Within transition-state theory on rev-vdW-DF2//r²SCAN+rVV10 (no better than guessing on published processes), the initial uptake of tricarbonyl(trimethylenemethane)ruthenium after the inhibitor trimethylamine (100 Pa; a full layer wherever it stays) on bare Ru(0001) versus methylated amorphous SiO2 (a model of SiOCH), with 2.8 Si-CH3 and 1.4 OH per nm² (precursor at 10 Pa) (remark: this method missed its lab check on sticking probabilities; first steps on ideal surfaces, not a film's selectivity; one patch of a glass that a learned potential made; the slab may have a lower form; this approach missed its lab check on selectivity; uptake on Ru(0001) is rough; uptake on SiOCH may be too low) is found to have a log10 of the Ru(0001)/SiOCH uptake rate ratio at 150 °C of -3.1.